HfSiO4 (space group I41/amd), Gd on Si's site
functional: DFT-HSE06
distance from the Gd atom to its nearest neighbour, O (charge +3): 2.01 Å
displacement of the Gd atom from the lattice site (charge +3): 1.54 Å
distance from the Gd atom to its nearest neighbour, O (charge +2): 2.05 Å
displacement of the Gd atom from the lattice site (charge +2): 1.36 Å
distance from the Gd atom to its nearest neighbour, O (charge +1): 2.03 Å
displacement of the Gd atom from the lattice site (charge +1): 0.69 Å